Calculated properties

* a shorted capacitor of polar (Pca21) Hf0.5Zr0.5O2 (001) between Ti-ended TiN(111) electrodes, 8 cation planes thick, ordered alloy, rock-salt TiN strained to fit the film, abrupt single-domain model, polarization counted from cubic fluorite, polarized from bottom to top, with one added O atom in the bottom electrode, one per 79 Å², neutral cell: RPBE on r2SCAN+rVV10 geometries (remark: not checked against measurements; an electrode reconstructed; the defect may be spread over several sites; the film became distorted at an interface) incorporation energy of the added O relative to O2 at 0 K, uncorrected -3.96 eV